The (10-10) surface plane of hcp Zn (9.1 Å film) was studied in DFT (PBE), where its average nearest-neighbor distance equals 2.626 angstrom, its distance between the top and bottom atomic planes of the slab equals 7.213 angstrom and its min. internuclear distance equals 2.626 angstrom.
Within DFT-LDA, the (11-20) surface of Zr2AlC MAX phase (P63/mmc) (4.9 Å film) is found to have an average nearest-neighbor distance of 2.301 angstrom, a distance between the top and bottom atomic planes of the slab of 3.113 angstrom and a min. internuclear distance of 2.148 angstrom.